First-principles data

PBEsol gives AgBSi4N4 (P-43m) (remark: doubtful) a mean electronic dielectric constant ε_∞ of 7.343 and a mean long-wavelength refractive index of 2.710.
MACE-MPA-0 (machine-learned potential) gives CrIrPd6 (No. 123) an E_form of 0.06 eV/atom.
HSE06 gives Hf2FeN (No. 194) (remark: doubtful) an average volume per atom of 15.0 Å^3/atom.
PBEsol gives In3CdBi (No. 11) an E_form of 0.03 eV/atom.
PBEsol+DMFT predicts that Ag4Co3IrTe8 (R-3m) (-2% biaxial strain in the (0001) plane) has a calculated VBM–CBM gap of 0.00 eV.
PBEsol gives Ag2Li2MoO4 (No. 12) an average volume per atom of 12.0 Å^3/atom.
LDA gives Mg2GaN (R-3m) an average DOS within approximately ±0.2 eV of the Fermi level of 0.275 states/eV per atom, an average Fermi velocity of 5.881 10⁵ m/s, a shear modulus (VRH average) of 37.35 GPa, a polycrystalline Young's modulus (Hill) of 95.24 GPa, a single-crystal elastic constant C11 of 179.3 GPa and a single-crystal elastic constant C12 of 48.71 GPa.
PET-OMat-S (machine-learned potential) gives MnCoPt6Ni (No. 42) a shear modulus (VRH average) of 92.82 GPa, a polycrystalline Young's modulus (Hill) of 230.3 GPa, a Poisson's ratio (Voigt–Reuss–Hill average) of 0.241, a longitudinal wave speed c_L in a polycrystal of 3.931 km s⁻¹, a shear sound speed (polycrystalline) of 2.298 km s⁻¹ and a Debye temperature from elastic constants of 314.1 K.